Computed values

FeOsO4 in P-421m
functional: r²SCAN
net magnetization: 0.00 μB per atom